First-principles data

Cd₃(AsO₄)₂ [P2₁/c]; HSE06; calculated least direct gap 3.43 eV
Sr₂Mg₂Sb₃ [C2/m]; r2SCAN+rVV10; energy of formation -1.0 eV per atom
orthorhombic SrHfO₃(1 0 0) [Pnma]; r2SCAN; surface energy 1.4 J/m²
MgGa₂Te₂Se₂ [C2], temperature: 300; PBEsol; lattice thermal conductivity in its best direction at 300 K by the Boltzmann equation in PBEsol 4.00 W/(m K); mean lattice thermal conductivity with one isotope of each element at 300 K by the Boltzmann equation in PBEsol 3.64 W/(m K); share of the heat-carrying phonons' scattering that is by four-phonon collisions at 300 K by the Boltzmann equation in PBEsol 9.0 %; free path beyond which half of the heat is carried at 300 K by the Boltzmann equation in PBEsol 53.3 nm; lattice thermal conductivity along a at 300 K by the Boltzmann equation in PBEsol 3.55 W/(m K); lattice thermal conductivity along b at 300 K by the Boltzmann equation in PBEsol 4.00 W/(m K)
BiInTeO₆ [P3̄1c]; G0W0 with spin-orbit coupling; calculated band gap 3.5 eV
B1 LaP; G₀W₀@HSE06 with spin-orbit coupling; inversion energy by G0W0 (negative if inverted) 0.46 eV; margin of the class by G0W0 0.46 eV
otavite (CdCO₃) [R3̄c]; HSE06; calculated band gap 4.7 eV
YZrB₄(101̄3) [P6/mmm]; r2SCAN; work function 3.1 eV
VCrB₄(202̄3) [P6/mmm]; r2SCAN; surface energy 2.6 J/m²
Li2HgTl [P4/mmm], (103) surface; r2SCAN+rVV10; work function 3.5 eV
In₄Bi₃As [P4̄3m]; r2SCAN+rVV10; energy of formation -0.1 eV per atom
Th₄Bi₃ [I4̄3d]; r2SCAN+rVV10; largest atomic moment 0.44 μB; magnetisation 0.00 T; size of the spin polarisation at Fermi level 0.00 %; lead of parallel spins over the best other order -13 meV per magnetic atom
Ag2MgGeTe4 [I-42m], (001) surface; r2SCAN (remark: may be polar); surface energy 0.7 J/m²
InP [F4̄3m], temperature: 300, grain: 20; Boltzmann equation in PET-MAD, on a structure that the potential relaxed and DFT didn't; mean lattice thermal conductivity in grains of 20 nm at 300 K by the Boltzmann equation in a learned potential 5.32 W/(m K)
Zn2SnSiN4 [Pmn21]; HSE06; energy of formation -0.4 eV per atom
TmCu3S3 [R-3]; HSE06 (remark: 4f moments left out); net moment 0.0 μB per atom
Ca₃CdS₄ [P4̄3m]; r2SCAN; volume 30 Å³ per atom
Sc₂SiTe₄ [C2/m]; r2SCAN+rVV10; net moment 0.0 μB per atom
CoSn [P6/mmm]; PBEsol; shear modulus 81 GPa; Young's modulus 204 GPa
Cs₂SnTe₂Se [C2/m]; DD-r2SCANH with spin-orbit coupling; excess of the least direct gap over the band gap by DD-r2SCANH 0.00 eV
CsBi5S8 [C2/m]; AMSET (on HSE06's bands); mobility of electrons in the photodiode 35.8 cm²/(V s); mobility of holes in the photodiode 8.3 cm²/(V s)
FeCrTeO₆ [P4₂nm]; r2SCAN+U; shear modulus 108 GPa; Young's modulus 277 GPa
Zr₇N₈ [P1̄]; r2SCAN+rVV10; least plasma energy over polarisations 3.72 eV; ratio of the second-greatest to the greatest of the three principal plasma energies 0.86; share of sunlight that a flat surface absorbs 43 %; transmittance of daylight through a film 10 nm thick 73 %; plasmonic quality −ε1/ε2 at 633 nm 1.24; reflectance at 633 nm 64 %
BiRhO3 [Pnma]; r2SCAN+rVV10; volume 12 Å³ per atom
PbCr₄S₈ [F4̄3m]; r2SCAN, quasi-harmonic to first order; mean linear thermal expansion at 300 K by r2SCAN 9.4 10⁻⁶/K; mean linear thermal expansion from 300 to 1000 K by r2SCAN 10.2 10⁻⁶/K; mean Grüneisen parameter at 300 K by r2SCAN 0.91; thermal pressure coefficient at 300 K by r2SCAN 1.65 MPa/K
Hf₆CN₅ [C2/m]; r2SCAN with the coupling to phonons; Sommerfeld coefficient γ in r2SCAN 11.34 mJ/(mol K²)
InSb3S6 [Cmc21]; r2SCAN+rVV10 with independent particles and HSE06's gap; spread of the onset of absorption between polarisations 0.17 eV; electronic permittivity by independent particles 9.06; limiting solar efficiency of a film 500 nm thick 20.9 %; absorption coefficient at 589 nm 1.85 per μm
CuMg₂AlSe₄ [I4̄], carriers: electrons; PBEsol, with HSE06's band energies; electron mobility from full matrix elements, along the best axis 570 cm²/(V s); electron mobility in the basal plane, where the crystal is tetragonal, trigonal or hexagonal 570 cm²/(V s); electron mobility along c 560 cm²/(V s); weighted electron mobility, the mobility times the density-of-states mass to the power 3/2 46 cm²/(V s); momentum relaxation time of electrons 63 fs; size of the Seebeck coefficient with 10¹⁸ electrons per cm³, by that model 240 μV/K
BaPdGe [P213]; phonons alone in PBEsol, at 300 K; mean free path of electrons at 300 K 9.8 nm
Fe₃CrV₄O₁₆ [P2/m]; a learned potential, harmonic, on a structure that the potential relaxed and DFT didn't; lowest optical phonon at Γ (negative if imaginary) by a learned potential 101 cm⁻¹; highest phonon at Γ without the LO shift by a learned potential 990 cm⁻¹; lowest phonon among the waves that double the cell (negative if imaginary) by a learned potential 67 cm⁻¹; most imaginary phonon (negative, or 0 if there is none) by a learned potential 0 cm⁻¹; top of the phonon spectrum by a learned potential 997 cm⁻¹; mean phonon frequency by a learned potential 411 cm⁻¹
NdNiSiN [P4/nmm]; PBEsol (remark: 4f moments left out); net moment 0.0 μB per atom
HfNbInC [P6₃mc]; r2SCAN; net moment 0.0 μB per atom